Q: What does r²SCAN give for tetragonal Pt4La2CaGe3 in P-4m2?
A: The unscreened plasma energy of free electrons is 3.63 eV, the least unscreened plasma energy over polarisations is 3.17 eV, the lowest plasmon is 13.41 eV, the sunlight absorbed by an opaque piece is 48 %, the daylight through a 10 nm film is 39 % and the width of hyperbolic range is 0.00 eV.

Task: estimate the r²SCAN result for tetragonal Sn4Pd3IrCa2 in P-4m2.
Answer: unscreened plasma energy of free electrons 4.44 eV, least unscreened plasma energy over polarisations 1.89 eV, lowest plasmon 12.55 eV, plasmonic quality −ε1/ε2 at 633 nm 0.77, sunlight absorbed by an opaque piece 36 % and daylight through a 10 nm film 39 %